DFT results

Task: estimate the LAK on r2SCAN geometries result for a Ga atom (bonded to 4 O; to 5 O without the defect; 3.93 Å from the defect) at an O vacancy (charge 0; the missing O was bonded to 3 Ga; nearest metals Ga at 1.6 Å, Ga at 1.6 Å, Ga at 1.9 Å, Ga at 3.4 Å and Ga at 3.5 Å) in Ga₂O₃ in the amorphous state (remark: such values missed their lab check; a learned potential made the glass).
Answer: quadrupole coupling C_Q of ⁷¹Ga -6.9 MHz